Calculated properties

Task: estimate the SevenNet-l3i5 (machine-learned potential) result for tetragonal BaCu2As2 [I4/mmm].
Answer: formation energy from the elements -0.52 eV atom⁻¹

Q: What does PET-OMat-S (machine-learned potential) give for an ultrathin sheet of Hf3TaSe8?
A: The formation energy from the elements is -1.19 eV atom⁻¹.

Task: estimate the PBEsol result for orthorhombic In4AsSb3 [Amm2].
Answer: formation energy from the elements -0.09 eV atom⁻¹

Task: estimate the WC result for SnSiGe2 [P3m1] (remark: doubtful: it includes the strain energy of another functional's geometry).
Answer: formation energy from the elements 0.08 eV atom⁻¹

Q: What does MACE-MPA-0 (machine-learned potential) give for orthorhombic Fe3MnPt3Ni5 [Pmmm]?
A: The formation energy from the elements is -0.18 eV atom⁻¹.

Task: estimate the LAK result for rhombohedral PbSiSb2 [R3m] (remark: doubtful: it includes the strain energy of another functional's geometry).
Answer: formation energy from the elements 0.19 eV atom⁻¹

Task: estimate the LDA result for IrAg [Cmmm] (remark: doubtful: it includes the strain energy of another functional's geometry).
Answer: formation energy from the elements 0.42 eV atom⁻¹

Task: estimate the PET-OMat-S (machine-learned potential) result for rhombohedral BaAg2Pb [R-3m].
Answer: formation energy from the elements -0.22 eV atom⁻¹

Task: estimate the r2SCAN result for hexagonal BeY2As2Te [P-6m2].
Answer: formation energy from the elements -1.08 eV atom⁻¹

Q: What does TPSS give for Hf5NbC6 [C2/m] (remark: doubtful: it includes the strain energy of another functional's geometry)?
A: The formation energy from the elements is -1.07 eV atom⁻¹.

Q: What does PBE give for L12 TiPt3?
A: The formation energy from the elements is -0.86 eV atom⁻¹.

Task: estimate the PBE+rVV10L result for trigonal InBPAs [P3m1] (remark: doubtful: it includes the strain energy of another functional's geometry).
Answer: formation energy from the elements 0.12 eV atom⁻¹